First-principles data

Crystal	Space group	System	Functional	Remark	Result
CaMgTaN3	No. 11	(0 0 1) face, 7.7-Å-thick slab	DFT (PBEsol)	-	electron affinity 3.33 eV
copper germanate	-	Li_Cu in a sheet, site fraction 1/6	DFT (r2SCAN)	-	net spin moment of the cell 4 μB; largest spin moment on one atom 0.685 μB
CoPt2	No. 139	-	DFT (PBEsol)	-	volume 13.7 Å³/atom
TaMo6	No. 148	-	PET-OMat-S (machine-learned potential)	-	elastic constant C44 117.2 GPa; Poisson's ratio (Hill average) 0.314; longitudinal speed of sound in a polycrystal 5.829 km/s; transverse speed of sound in a polycrystal 3.036 km/s; elastic Debye temperature 400.5 K
BaAg2GeS4	No. 23	(0 0 1) face, 11.9-Å-thick slab	DFT-LDA	-	electron affinity 4.27 eV
Mg4Au5Cu	No. 123	-	AM05	doubtful: it includes the strain energy of another functional's geometry	energy of formation -0.47 eV/atom
delta′-niobium mononitride	No. 194	As_Nb, site fraction 1/24	hybrid DFT (HSE06)	-	density of states within about 0.4 eV of the Fermi level 0.136 states/eV per atom
YPdBC	No. 129	Pd_Y^0, cell size N_atoms = 32	hybrid DFT (HSE06)	-	density of states within about 0.4 eV of the Fermi level 0.165 states/eV per atom
V3Mo2Rh	No. 123	-	HSE12	-	density of states within about 0.2 eV of the Fermi level 0.379 states/eV per atom
KAuBr6	No. 2	-	evGW@r2SCAN	-	calculated widest gap near the Fermi level 3.902 eV; calculated gap between filled and empty levels 3.902 eV
Ca2Mg3Y	No. 123	(1 1 0) face, 5.4-Å-thick slab	r2SCAN+D3(BJ)	-	calculated band gap 0.00 eV
LiYS2	No. 141	(1 0 0) face, 10.8-Å-thick slab	DFT (PBEsol)	-	surface energy 0.51 J/m2
ScNbSi	No. 129	(1 0 0) face, 9.6-Å-thick slab	hybrid DFT (HSE06)	doubtful: it includes the strain energy of another functional's geometry	surface energy 2.12 J/m2
SnPt2S2Se4	No. 12	Pt_S^0, cell size N_atoms = 27	hybrid DFT (HSE06)	-	calculated widest gap near the Fermi level 1.276 eV; calculated gap between filled and empty levels 1.276 eV
SrRu2P2	No. 139	Ir_Ru, site fraction 1/10	DFT (PBEsol)	-	density of states within about 0.4 eV of the Fermi level 0.339 states/eV per atom
YHBrI	-	V_H^0 in a sheet, 36-atom supercell, referenced to the pure elements	hybrid DFT (HSE06)	-	defect formation energy 1.09 eV